{"formula": "Ga1 Se2 Y3", "sg": "No. 71", "xc": "DFT-PBEsol", "remark": "doubtful: it relaxed to a cell whose proportions differ from the given one's by over 8%", "density of states within about 0.4 eV of the Fermi level [states/eV per atom]": 0.274}
{"formula": "MnCo5Al6", "sg": "Cmmm", "xc": "PET-OMat-S (machine-learned potential)", "lowest optical phonon at the zone centre (negative if imaginary) [cm⁻¹]": 147.2}
{"formula": "RbK4CuSb2", "sg": "R-3m", "xc": "AM05", "mean electron effective mass [m_e]": 0.19}
{"formula": "C6H4F8N2O6", "sg": "P-1", "xc": "G0W0+BSE", "binding energy of the lowest direct exciton [eV]": 5.283, "energy of the lowest bright exciton [eV]": 7.114, "refractive index at 589 nm with excitons": 1.466}
{"formula": "Ga2AlTe4", "sg": "P1", "xc": "DFT-PBEsol", "volume [Å³/atom]": 30.8}
{"formula": "Y2ZnSnO6", "sg": "C2/m", "case": "at 2.5 GPa", "xc": "DD-RSH-CAM", "theoretical band gap [eV]": 5.63}
{"formula": "Al1 Na1 Se2", "sg": "No. 122", "xc": "DFT-PBEsol", "remark": "without LO-TO splitting", "highest zone-center phonon frequency [cm-1]": 377}
{"formula": "C16H4Cl4N4", "sg": "No. 2", "case": "at 1 gigapascals", "xc": "HSE06+D3", "theoretical smallest direct gap [eV]": 2.349}